Computed values

r2SCAN meta-GGA gives the (110) surface of Pd2Cu2Sn [C2/m] (10.1 Å film) (remark: doubtful) a DOS within ~0.2 eV of EF of 0.403 states/eV per atom. GAM gives the (010) surface of Sr2Pt2In [C2/c] (11.9 Å film) a DOS within ~0.2 eV of EF of 0.443 states/eV per atom. HSE06 hybrid DFT gives a (10-10) film of Ti3In3Al2 (about 13 Å thick (on the ordered crystal's own axes), with Rh for the outermost Al) a DOS within ~0.2 eV of EF of 0.405 states/eV per atom. WC gives the (110) surface of La5NS4 [I4/mmm] (8.6 Å film) a DOS within ~0.2 eV of EF of 0.363 states/eV per atom. BLYP predicts that a (001) slab of scandium indium nitride (Sc2InN) [Cmcm] (slab thickness = 11.2 Å) has a DOS within ~0.2 eV of EF of 0.634 states/eV per atom. HSE12s gives a (10-10) film of Sc3Ga (about 11 Å thick, with Mg for the outermost Sc) a DOS within ~0.2 eV of EF of 0.672 states/eV per atom. HSE06 hybrid DFT gives a (100) slab of Zr-Rh-Ag compound ZrRhAg2 [I4/mmm] (slab thickness = 3.8 Å) a DOS within ~0.2 eV of EF of 0.505 states/eV per atom. HSEsol predicts that the (100) surface of CaFeNiAs2 [I-4m2] (7.9 Å film) (remark: not the ground state) has a DOS within ~0.2 eV of EF of 0.189 states/eV per atom, a spin polarisation of the electronic states near the Fermi level of 96.06 % and a maximum local spin moment of 3.108 Bohr magnetons. MS-PBEl gives the Ru-Rh compound RuRh2 [I4/mmm] a DOS within ~0.2 eV of EF of 0.919 states/eV per atom and a Fermi velocity averaged over the Fermi surface of 5.716 10⁵ m/s. DFT (PBEsol) gives the (110) surface of NiO2F [C2221] (4.0 Å film) a DOS within ~0.2 eV of EF of 0.367 states/eV per atom, a spin polarisation of the electronic states near the Fermi level of -11.58 % and a maximum local spin moment of 0.755 Bohr magnetons. r2SCAN meta-GGA predicts that a thin film exposing the (110) face of Y-Ag-In compound YAg2In (~10 Å thick) has a DOS within ~0.2 eV of EF of 0.554 states/eV per atom. N12 predicts that the (110) surface of Y8IrZn2 [C2/m] (4.8 Å film) has a DOS within ~0.2 eV of EF of 1.254 states/eV per atom.